DFT results

a free-standing (110) film of 6 cation layers cut from tetragonal (P42/nmc) Hf0.5Zr0.5O2, indexed on a 3.6 × 3.6 × 5.2 Å cell, Hf and Zr in alternate planes, with 2 × (O added as a peroxide) on each face per 26 Å² cell by one-shot HSE06 on r2SCAN+rVV10 orbitals and geometries (remark: not checked against measurements; it may have no barrier to the lower form; only metastable; the k-mesh can miss a band edge) => electron affinity (mean of both faces) 3.22 eV
zinc-blende CdTe, v_Te, charge +2, atom: Cd with 3 Te at 2.76 Å, 3.6 Å from the defect by PBEsol ΔSCF on r2SCAN geometries (remark: such values missed their lab check, which had only other elements) => core-level Cd 3d binding-energy shift (relative to the perfect crystal) 0.89 eV
gas-phase addition Ir(Me-amd)(CO) + CH3CH2I = Ir(Me-amd)(C2H5)I(CO), Me-amd: N,N'-dimethylacetamidinate by ωB97X-D3(BJ) => Hirshfeld charge on the Ir in the product 0.24 e
rock-salt MgO, Hg_Mg, charge +1, spin 1/2, about D4h symmetry, nucleus: Mg with 6 O at 2.05 to 2.10 Å, 4.26 Å from the atom with the most spin, mean of 4 alike by PBEsol on HSE06 geometries => quadrupole coupling eQVzz/h of ²⁵Mg 0.67 MHz, net spin on the atom (in its Voronoi cell) 0.007 electrons
reaction of HOCl with GeH(SiH3)3 in water to give HCl and Ge(OH)(SiH3)3, 1 M in pure H2O, no dissociation, no explicit solvent waters by LC-ωPBE-D3(BJ)/SMD//B3LYP-D4 (remark: checked against only a few measurements) => Gibbs energy of reaction at 25 °C -259.4 kJ/mol
amorphous Ga-Zn oxide (Ga:Zn = 2:1), O atom (bonded to 2 Ga and 2 Zn at 1.88 to 2.13 Å) (the higher in coupling of 2 such), defect-free, quenched sample 3 by HSE06 on r2SCAN geometries (remark: such values missed their lab check; a learned potential made the glass) => quadrupole coupling C_Q of ¹⁷O 3.02 MHz
near-interface N_O in an a-SiO2/a-InGaZnO4 stack, a-InGaZnO4 side, 1.3 Å from interface 1, local coordination 1 Ga + 2 In by HSE06 (remark: one site in one model; a metastable level; not converged with the cell's size; this method missed its lab check) => transition level above valence band of amorphous InGaZnO4 (+1/0) 1.27 eV, transition level below conduction band of amorphous InGaZnO4 (+1/0) 1.36 eV, transition level above valence band of amorphous SiO2 (+1/0) 1.64 eV, transition level below conduction band of amorphous SiO2 (+1/0) 5.83 eV
Rh [Fm-3m], substitutional-interstitial Mn-O pair (Mn on the Rh site), 108-site supercell, pair separation 3.18 Å, 2 common host neighbors, O coordinated by 4 Rh by r2SCAN (remark: not checked against measurements) => binding energy (positive if they attract) 0.001 eV